r²SCAN gives rhombohedral Lu2AsBi (R-3m, rhombohedral) an average DOS within approximately ±0.2 eV of the Fermi level of 0.137 states/eV per atom. HSE06 gives tetragonal RhIrCuW (I-4m2, tetragonal) an average DOS within approximately ±0.2 eV of the Fermi level of 0.332 states/eV per atom and a mean Fermi speed of 7.216 10⁵ m/s. r²SCAN+SOC gives tetragonal AlPdMg5 (P4/mmm, tetragonal) (constrained to the Mg5PdIn lattice) an average DOS within approximately ±0.2 eV of the Fermi level of 0.325 states/eV per atom. r²SCAN gives AlB2-type HfB2 (P6/mmm, hexagonal) (+3% uniaxial deformation along [11-20], cell otherwise fixed) an average DOS within approximately ±0.2 eV of the Fermi level of 0.095 states/eV per atom, a total energy per atom referenced to zero strain of 16.25 meV/atom and a uniaxial stress (tension positive) of 16.93 GPa. r²SCAN+SOC predicts that BaPt3 (R-3m) (remark: doubtful) has an average DOS within approximately ±0.2 eV of the Fermi level of 0.485 states/eV per atom and a mean Fermi speed of 4.786 10⁵ m/s. LDA predicts that orthorhombic NiV2 (Fmmm, orthorhombic) has an average DOS within approximately ±0.2 eV of the Fermi level of 0.997 states/eV per atom and a mean Fermi speed of 3.350 10⁵ m/s. r²SCAN predicts that YAu2Al3 (P6/mmm) has an average DOS within approximately ±0.2 eV of the Fermi level of 0.246 states/eV per atom, an intraband plasma frequency ω_p (isotropic average) of 5.512 eV, an intraband plasma energy for polarisation parallel to the basal plane of 5.653 eV, a bare c-axis plasma frequency ω_p,c of 5.217 eV, a ρ_0λ averaged over transport directions of 15.54 10⁻¹⁶ Ω m² and a (ρλ)_ab of 14.38 10⁻¹⁶ Ω m². r²SCAN predicts that In4SbAsBi2 (I-4) has an average DOS within approximately ±0.2 eV of the Fermi level of 0.022 states/eV per atom. mBEEF predicts that Al4Ga (I4/m) has an average DOS within approximately ±0.2 eV of the Fermi level of 0.382 states/eV per atom. HSE06 predicts that tetragonal PdW8 (I4/mmm, tetragonal) has an average DOS within approximately ±0.2 eV of the Fermi level of 0.578 states/eV per atom. LDA predicts that HfMnAuRh (F-43m) has an average DOS within approximately ±0.2 eV of the Fermi level of 0.811 states/eV per atom, a mean Fermi speed of 4.682 10⁵ m/s, a spin polarization near the Fermi level of -24.90 % and a largest local spin magnetic moment μ_spin of 3.531 μ_B. r²SCAN+SOC gives PdGe (P213) (on the lattice of NiGe) (remark: doubtful: the average over energy may be far from the value at the Fermi level itself, and can even change the other way) an average DOS within approximately ±0.2 eV of the Fermi level of 0.227 states/eV per atom.